| compound | symmetry | theory | remark | formation energy per atom [eV per atom] |
|---|---|---|---|---|
| BaIrGa2 | R-3m | BEEF-vdW | doubtful: it includes the strain energy of another functional's geometry | -0.48 |